First-principles data

Formula, Functional, Enthalpy of reaction at 298 K [kJ mol⁻¹]
gas-phase protolysis Al(CH3CH(CH3)O)(CH3)2 + CH3SH → Al(CH3CH(CH3)O)(CH3S)(CH3) + CH4, r²SCAN-D4//ωB97X-D3(BJ), -109.6